Computed values

Formula  Symmetry  Theory  Layer spacing in the crystal [Å]  Shortest contact between layers [Å]
C13H9ClCu2N4  P-1  r2SCAN+rVV10  3.87  2.29
IrSr3Ba  Cmc21  r2SCAN+rVV10  7.51  4.42
As2Se3  P-1  r2SCAN+rVV10  5.03  3.43
IrCl6F2  P21/c  r2SCAN+rVV10  4.33  3.09
AlO2H  Cmc21  r2SCAN+rVV10  5.99  1.65
Bi4ZrHf3  Pmmn  r2SCAN+rVV10  6.96  3.74
C3H7KN8O4  P-1  r2SCAN+rVV10  5.98  1.75
Ta3SeBr6Cl  P3m1  r2SCAN+rVV10  6.48  3.55
Y4CO  P2/m  r2SCAN+rVV10  5.91  3.78
NpSb2O6  C2/m  r2SCAN+rVV10  4.90  2.91
Ni2Te3Se  C2/m  r2SCAN+rVV10  5.23  3.37
V2O5  P1  r2SCAN+rVV10  4.01  2.77
AgSeF5  Pnma  r2SCAN+rVV10  7.79  2.78
C10H8CoN6O4S2  P-1  r2SCAN+rVV10  5.13  2.30
NiCoTe4  P2/m  r2SCAN+rVV10  5.40  3.46
Ni2NbS3  P21/m  r2SCAN+rVV10  5.71  3.48